HSE06 ΔSCF on r²SCAN geometries gives substitutional fluorine on the oxygen site next to substitutional nitrogen on the oxygen site in beta-Ga2O3 (space group C2/m) (charge 0, on the O site with 3 Ga at 1.84 to 1.94 Å and the O site with 4 Ga at 1.87 to 2.07 Å, atom: N with 4 Ga at 1.88 to 1.97 Å, part of the defect) (remark: such values missed their lab check) a ΔEB(N 1s) relative to N_O (q = -1) of 0.77 eV.
PW6B95-D3(BJ)//ωB97X-D3(BJ) predicts that the gas-phase reaction Hf(CH3O)3Cp + SiF(OH)(OSiH3)2 → Hf(OSiF(OSiH3)2)(CH3O)3 + CpH (second reactant: a molecular model of a silanol beside a fluoride; surface modeled: silica) (remark: not checked against measurements) has a ΔH of reaction at 298 K of -23.6 kJ mol⁻¹.
HISS predicts that F on O's site in amorphous Ga-Zn oxide (Ga:Zn = 1:5) (at an O site originally bonded to Ga at 1.81 Å, Zn at 1.86 Å, Zn at 1.92 Å, Fermi level at the conduction band minimum, against ½F2 and ½O2) (remark: a learned potential made the glass; not checked against measurements; one site in one model) has an energy of formation for charge state +1 of -0.33 eV.
detailed balance with unit sticking on optB88-vdW//rev-vdW-DF2 predicts that AlHBr2 adsorbed on Mo(110) (remark: the same calculation in rev-vdW-DF2 missed its lab check on binding energies; some starts fell apart, so it may be short-lived) has a desorption rate constant at 200 °C, log10(k/s⁻¹) of -12.8, a desorption rate constant at 300 °C, log10(k/s⁻¹) of -7.7 and a desorption rate constant at 400 °C, log10(k/s⁻¹) of -4.1.
transition-state theory on HSE06-D3(BJ)//r²SCAN+rVV10 predicts that the reaction W(CO)6 → W(CO)5* + CO at a full inhibitor layer of aniline (bound by aniline + OH* → C6H6N* + H2O; 4.5 per nm²), less one molecule per cell, on amorphous Al2O3 surface bearing 7.2 OH groups per nm² (1.11 nm² cell, gas at 10 Pa) (remark: not checked against measurements; from a constrained structure, not a true saddle; one patch of a glass that a learned potential made; the slab has a lower form; with estimated vibrations) has a log10 of the site-normalized net reaction rate in s⁻¹ at 150 °C, with competing channels neglected of -29.0, a log10 of the site-normalized net reaction rate in s⁻¹ at 250 °C, with competing channels neglected of -23.6 and a log10 of the site-normalized net reaction rate in s⁻¹ at 350 °C, with competing channels neglected of -19.9.
RPBE//rev-vdW-DF2 gives the reaction Ru(CH2C(CH)CH2)* → Ru* + CH2C(CH)CH2* on Ru/Si-terminated CsCl-type RuSi(110) (remark: this method puts whole depositions too far uphill) a ΔEr (each adsorbed species calculated separately) of 1.23 eV.
r²SCAN+rVV10 gives a top In atom (originally bonded to 5 O) carrying 3 Cl and 1 CH3CN (the surface has 3 H on its O atoms) on bare bixbyite In2O3(111) surface (1.78 nm² cell) (remark: a state may be metastable) a QTAIM charge of the In atom of 1.81 e, a total Bader charge on the ligands of -1.78 e, a displacement of the In atom toward the vacuum of 2.62 Å, a minimum bond length of the In atom to the surface of 2.14 Å and a remaining back-bond count of the In atom to the surface of 1.
r²SCAN+rVV10 predicts that the reaction Si-N + NH3 → Si-NH2 + H-N of one molecule with one Si-N bond in hydrogenated amorphous silicon carbonitride (SiCN:H) with 39% H (modelled as Si36N22C28H54) (at one 1.77 Å bond picked for a low transition state, with the attacked Si bonded to 3 N and 1 C, and the leaving N to 3 Si at angles of 118° and 122° to the bond, at the transition state) (remark: the glass is a bond-switching model) has a Si–N distance for the scissile bond (attacked to departing atom) of 2.66 Å, a Si–N_mol distance at the attacked Si of 1.89 Å, a r(N_mol···H_transferred) of 1.04 Å and a d(N_leaving–H_transferred) of 2.54 Å.